Calculated properties

formula; case; theory; remark; ionization potential [eV]
MoO6W; atomically thin sheet, biaxial in-plane strain ε = +3%; DFT-HSE06; doubtful; 8.89
HgS2Sn; atomically thin sheet; PBE+SOC; doubtful; 5.40
SbScSe2Te; atomically thin sheet; DFT-PBEsol; doubtful; 5.97
MoS4W; atomically thin sheet, uniaxial ε = -2% along the shortest lattice translation; LAK; -; 6.00
HgSbSeS2; sheet; LAK; -; 6.14
Ba2GeSnTe4; atomically thin sheet; DFT-PBE; doubtful; 3.53
ClOV; atomically thin sheet, biaxial in-plane strain ε = +2%; DFT-HSE06; doubtful: this k-mesh is coarse for a metal; 7.30
CdBr2; sheet; DFT-PBEsol; -; 7.18
GaInS2; atomically thin sheet; r²SCAN+rVV10; doubtful; 6.84
Bi4S3Te3; atomically thin sheet; HSE06@PBE; -; 5.66
BiSbSeTe2; atomically thin sheet; DFT-PBE; doubtful; 5.23
PbO; sheet, +0.5% uniaxial strain along a shortest lattice vector; DFT-PBEsol; -; 4.84
SSeZr; atomically thin sheet; DFT-HSE06; -; 6.49
InSe; atomically thin sheet; HSEsol; -; 6.58
CdP2S6Zn; atomically thin sheet; DFT-PBEsol; -; 6.21
BrTl; atomically thin sheet, biaxial in-plane strain ε = +3.2%; DFT-r2SCAN; -; 5.96